DFT results

crystal  symmetry  system  theory  remark  result  observed
Ti8NiCd3  P4/mmm  -  DFT-PBEsol  -  density of electronic states g(E) within roughly 0.4 eV on either side of the Fermi level 0.839 states/eV per atom; GH 47.82 GPa; modulus of elasticity (Hill average) 125.3 GPa; second-order elastic constant C11 205.7 GPa; second-order elastic constant C12 34.37 GPa; second-order elastic constant C13 91.21 GPa  -
Ba2Nb5O9  P4/mmm  -  rMS-RPBEl  -  density of electronic states g(E) within roughly 0.4 eV on either side of the Fermi level 0.186 states/eV per atom  -
MnPd11  Immm  spins alternating (110) planes  DFT-PBEsol  -  density of electronic states g(E) within roughly 0.4 eV on either side of the Fermi level 1.447 states/eV per atom; highest spin moment of any atom 3.859 μB; E − EFM (FM-initialized reference) -29.02 meV per Mn atom  -
URh2Si2  I4/mmm  +3.6% biaxial strain in the (110) plane  DFT-HSE06  -  density of electronic states g(E) within roughly 0.4 eV on either side of the Fermi level 0.300 states/eV per atom; highest spin moment of any atom 2.238 μB  unstrained URh2Si2 (ThCr2Si2 type, I4/mmm): ordered moment = 1.95 μB (for U)
Y6Cu6InGe2  C2/m  at 15 GPa  DFT-HSE06  -  density of electronic states g(E) within roughly 0.4 eV on either side of the Fermi level 0.447 states/eV per atom  -
Ga3B4N4P3  R3m  -  rev-vdW-DF2  -  density of electronic states g(E) within roughly 0.4 eV on either side of the Fermi level 0.102 states/eV per atom  -
ordered Hf0.25Zr0.75S0.25Te1.75  P3m1  under biaxial strain of +1.6% in the (0001) plane  r2SCAN+D3(BJ)  -  density of electronic states g(E) within roughly 0.4 eV on either side of the Fermi level 0.228 states/eV per atom; energy relative to the unstrained structure 4.555 meV atom⁻¹; half-trace of the in-plane stress tensor (compression negative) 1.517 GPa  -
Mn2Pd12BiSb  I4/mmm  spin-paired calculation  DFT-PBEsol  -  density of electronic states g(E) within roughly 0.4 eV on either side of the Fermi level 1.475 states/eV per atom; E − EFM (FM-initialized reference) 1826 meV per Mn atom  -
MoW2S8  P-3m1  -  r2SCAN+D3(BJ)  doubtful: it relaxed to a cell whose proportions differ from the given one's by over 8%  density of electronic states g(E) within roughly 0.4 eV on either side of the Fermi level 0.460 states/eV per atom  -
SnTe2 (tin ditelluride)  Fd-3m  -  PBEsol+D3(BJ)  -  density of electronic states g(E) within roughly 0.4 eV on either side of the Fermi level 0.673 states/eV per atom  -
Sr2Cu2O5  Pbam  +1.2% [100] uniaxial strain  DFT-r2SCAN  -  density of electronic states g(E) within roughly 0.4 eV on either side of the Fermi level 0.463 states/eV per atom; energy relative to the unstrained structure 0.744 meV atom⁻¹; σ_uniaxial (tensile > 0) 1.658 GPa  -
Nb4Mo8IrRh3  Cm  under biaxial strain of -3% in the (001) plane  r2SCAN+SOC  -  density of electronic states g(E) within roughly 0.4 eV on either side of the Fermi level 0.976 states/eV per atom  -